First-principles data

Task: estimate the r2SCAN result for byströmite (magnesium antimonate).
Answer: density 5.99 g/cm³ and cohesive energy 4.60 eV/atom
As measured, MgSb2O6 (P42/mnm) has a density of 5.7 g/cm³ (bystromite).